First-principles data

Crystal  Symmetry  System  Functional  Remark  Result
3C-SiC  F-43m  Ga on C's site, charge -1, no free-carrier scattering, 1e20 defects/cm³  HSE06 (partly with r2SCAN force constants) + T-matrix and Boltzmann transport  the same calculation in r2SCAN missed its lab check on dopants that give free carriers; the defect's scattering is probably a little low; may not be converged in the phonon mesh  reduction in lattice thermal conductivity at 300 K 61 %; thermal resistivity increment ΔW (300 K) 2.9 m K/kW
amorphous In-Ga-Zn oxide (In:Ga:Zn = 1:2:1)  -  Ga atom (with a share of the trapped electrons; neighbours O at 1.89, 1.91 and 1.95 Å; nearest metal In at 2.64 Å; 1.43 Å from the defect) at an O vacancy (charge 0; the missing O was bonded to 1 In and 2 Ga; nearest metals Ga at 1.4 Å, In at 1.7 Å, Ga at 2.9 Å, Zn at 3.3 Å and Ga at 3.4 Å)  HSE06 on r2SCAN geometries  such values missed their lab check; a learned potential made the glass  NQCC C_Q for Ga-71 -17.1 MHz; EFG asymmetry parameter η 0.35
a-HfO2 with OH coverage of 6.7 nm⁻²  -  O atom (bonded to H and C; donating an H bond to O) of intact adsorbed EtCOOH, coverage 0.84 × 10¹⁴ cm⁻²  HSE06 ΔSCF on r2SCAN+rVV10 geometries  its lab check passed, but had no case like this; one small patch, and a learned potential made the glass  BE(O 1s) relative to E_vac of the surface prior to adsorption (single-line experimental calibration) 538.30 eV; ΔBE(O 1s) vs. the substrate peak 3.95 eV
Ni2Al3  P-3m1  (11-21) surface, outer planes as cut: Al/Al/Ni/Al at depths of 0.0/0.6/0.9/1.2 Å, axes: 4.0 × 4.0 × 4.9 Å  optB88-vdW//rev-vdW-DF2  not checked against measurements  electron work function 4.3 eV
Ru(CO)2(NH3)(g) dissociating to Ru(CO)2(g) and NH3(g)  -  -  CCSD(T)//ωB97X-D3(BJ)  not checked against measurements  bond dissociation energy at 0 K 1.48 eV
cyclo[CCHCH(O)CHCH]_ad + O_ad → cyclo[CCCH(O)CHCH]_ad + OH_ad on the (10-11) surface of Ru  -  -  RPBE//rev-vdW-DF2  not checked against measurements  reaction energy with each species adsorbed separately 0.92 eV
cubic yttria  Ia-3  B_Y, substitutional site 8a, coordination number 6 with O ligands, mean bond length at the site 2.28 Å  HSE06  -  300 K emission peak width (FWHM) for capture of a CBM electron by the +1 charge state 0.69 eV
amorphous Al2O3 with 7.2 OH per nm²  -  PH3 adsorbed, 1.11 nm² cell  r2SCAN+rVV10  includes a surface proton's move; one patch of a glass that a learned potential made; the slab has a lower form  Δμ per cell on adsorption (positive for positive end outward) 0.28 e Å; adsorption-energy ZPE correction 0.07 eV; harmonic ΔS of adsorption at 250 °C and 1 bar -121 J/(mol K)
an adlayer of atomic N on Ni-terminated δ-Ni2Si(100) (axes b < a < c)  -  1.05 nm² cell  optB88-vdW//rev-vdW-DF2  not checked against measurements; the surface itself rearranges; at best metastable in rev-vdW-DF2; may be far too high, as forms that rebuild the surface were set aside  E_form per adsorbate (mean, 11.5 nm⁻², N2(g) reference) 0.68 eV
gas-phase reaction ZrCp2(OH)2 → ZrCp2(OH) + OH  -  -  ωB97M-V//PBE0-D3(BJ)  not checked against measurements  bond strength as the dissociation enthalpy at T = 298 K 440.6 kJ mol⁻¹; reaction Gibbs energy, ΔrG, at T = 298 K and p = 1 bar 389 kJ mol⁻¹; reaction Gibbs energy, ΔrG, at T = 500 K and p = 1 bar 354 kJ mol⁻¹; reaction Gibbs energy, ΔrG, at T = 700 K and p = 1 bar 321 kJ mol⁻¹
initially bare bixbyite In2O3(111), after adsorbing 5.1 HF per nm²  -  1.78 nm² cell  r2SCAN+rVV10  a rebuilt layer, which a real surface needn't reach; from a provisional projection  average F–In ICOHP of added F bonded to 1 In -4.50 eV; avg. F-In bond order from ICOBI, added F on 1 In 0.44
tantalum disilicide (TaSi2)  P6222  Co_Ta, Δμi ≤ 0 and vacancy E_f ≥ 0 as the only bounds on the rich limits, no limits from other compounds  optB86b-vdW on r2SCAN geometries  not checked against measurements  Co impurity formation energy in the Ta-rich limit, referenced to bulk Co 1.90 eV; Co impurity formation energy in the Si-rich limit, referenced to bulk Co 0.54 eV
amorphous In-Ga-Zn-O (In:Ga:Zn = 1:1:4)  -  Zn atom (bonded to 4 O at 1.95 to 2.09 Å), non-defective cell, melt-quench realization 4  LAK on r2SCAN geometries  such values missed their lab check; a learned potential made the glass  C_Q(⁶⁷Zn) -18.4 MHz
the gas-phase dissociative ionization e⁻ + AlH(OH) → AlH⁺ + OH + 2 e⁻  -  -  PBE0-D3(BJ)//ωB97X-D3(BJ)  not checked against measurements  thermochemical threshold at 0 K 12.16 eV
layered hexagonal GaN (layers constrained to be planar) doped with 18.8% Be on the cation sublattice and charge-compensated by 6.25% vacancies on the N sublattice  -  unstressed, disorder represented by a single Ga39Be9N45 quasirandom cell  r2SCAN  not checked against measurements  a-axis lattice constant 3.275 Å; unit-cell dimension along the c axis 4.589 Å
hydroxylated monoclinic ZrO2(-111), with 4.5 bridging OH per nm²  -  reaction C4H9S* + H2O → BuSH + OH* at a full inhibitor layer of butanethiol (bound by BuSH + OH* → C4H9S* + H2O; 3.0 per nm²), 1.33 nm² cell  optB88-vdW//r2SCAN+rVV10  r2SCAN+rVV10 missed its lab check on layers' densities and losses  reaction barrier from the adsorbed state 0.59 eV; energy of the transition state with respect to the separated reactants -0.27 eV; reaction energy with the products still adsorbed, referenced to the separated reactants -0.50 eV; energy of the separated products relative to the separated reactants 0.68 eV; product desorption energy 1.18 eV